Calculated properties

We ran DFT-r2SCAN on orthorhombic Hg5Ga6O14 (Cmc21, no. 36) and found that its calculated density is 7.87 g/cm³, its decomposition energy ΔE_d (compound minus competing phases) is 99 meV per atom and its crystal binding energy relative to isolated atoms is 3.68 eV/atom.
We ran DFT-HSE06 on monoclinic CuHgBe2GaTe5 (P21, no. 4) and found that its theoretical band gap is 1.56 eV.
When hexagonal LaPtAs (P63/mmc, no. 194) is calculated with DFT-r2SCAN, the shear modulus of elasticity is 45 GPa and the Young's modulus is 118 GPa.
When hexagonal Ta2WB2C2 (P63/mmc, no. 194) is calculated with DFT-r2SCAN, the ΔE_f is -0.25 eV/atom.
We ran DFT-r2SCAN on tetragonal MgBeSe2 (I-42d, no. 122) and found that its bulk modulus B_0 is 63 GPa.
When LuAgSe2 (Pnma) is calculated with DFT-HSE06, the atomic volume is 24.8 A^3/atom.
We ran DFT-r2SCAN on trigonal IrPd3Sb4(10-10) (P-3m1, no. 164) and found that its specific surface energy is 0.77 J/m^2.
When hexagonal YNi2Zn3 (P6/mmm, no. 191) is calculated with RPBE (remark: −1.00 eV and −0.58 eV on other faces), the adsorption energy of atomic nitrogen at the GGA-RPBE level is -0.71 eV.
We ran DFT-r2SCAN on KNa3GeNb2TeO12 (R3) and found that its ΔE_f is -2.17 eV/atom.
When Sr15CaCu32O32 (P-4m2) is calculated with B3LYP, the ΔE_f is -1.62 eV/atom.
We ran DFT-r2SCAN on tetragonal Zr32BC24N7 (P4/mmm, no. 123) and found that its bulk modulus B_0 is 236 GPa.
We ran DFT-r2SCAN on orthorhombic strontium fluoride (SrF2) (Pnma, no. 62) and found that its theoretical band gap is 8.15 eV.
We ran DFT-r2SCAN on tetragonal Co8Pt16BP3 (P4mm, no. 99) (remark: the magnetic order is undecided) and found that its net magnetization is 0.00 μB per atom.
When cubic manganese orthovanadate (Mn3V2O8) (P4332, no. 212) (ion: Cu, by: interstitial, directions: 1) is calculated with a learned potential (on structures that it relaxed and DFT didn't), the E_m (Cu_i, lowest-barrier path, MLIP) is 1.75 eV.
We ran r2SCAN+rVV10 on AcO (P3m1) and found that its atomic volume is 22.9 A^3/atom.
When rhombohedral ordered Hg0.75Cd0.25SnB2O6 (R-3, no. 148) is calculated with r2SCAN+rVV10, the ΔE_f is -2.04 eV/atom.